Simulation summary

| formula | symmetry | theory | remark | result |
|---|---|---|---|---|
| Cl7 Cs2 Mn2 | Cmmm | HSE06 | - | calculated bandgap 0.0 eV |
| Au1 Nb14 W1 | Cmmm | r²SCAN | - | spectral width of the hyperbolic regime 0.00 eV; mean ε2 over 800–2500 nm (interband only, no Drude term) 62 |
| Bi1 In6 La1 | Cmmm | r²SCAN | - | small-sphere absorption in water over the 400–700 nm range 11 μm²/μm³; small-sphere absorption in water over the 700–1350 nm range 2.3 μm²/μm³ |
| Ca5 Ge2 N6 | C2/c | r²SCAN | - | b-axis electron effective mass 0.29 m_e; effective mass of electrons at an angle of 11° to [101] 0.33 m_e; electron effective mass me* at 21° from a 0.38 m_e |
| F1 O3 Tl1 U1 | P21/m | r2SCAN shifted to the HSE06 gap + SOC | - | direct optical absorption onset E_onset at 1 μm⁻¹ 3.34 eV; calculated absorption onset relative to the band gap 0.10 eV; direct optical absorption onset E_onset at 10 μm⁻¹ 3.83 eV; direct absorption coefficient at 589 nm 0.00 per μm; η_max of an ideal 0.5 μm thick solar cell (direct transitions only) 2.0 % |
| MgVPt2 | P4/mmm | r2SCAN + SOC | - | V orbital moment for magnetization along the a axis 0.025 Bohr magnetons; m_orb(V) for M ∥ b 0.028 Bohr magnetons |
| Al1 Au4 Mg2 Sn1 | R-3m | r²SCAN | metallic, and in good metals electrons carry most of the heat | ratio of bulk modulus to shear modulus 6.49; vl 3.14 km/s; shear sound velocity 1.12 km/s; average speed of sound 1.28 km/s; Debye characteristic temperature 145 K; minimum lattice thermal conductivity κ_min 0.43 W/(m·K) |
| As4 Cu1 Mg1 Si2 | I-4 | r²SCAN | - | DOS(EF) 0.65 per eV per atom |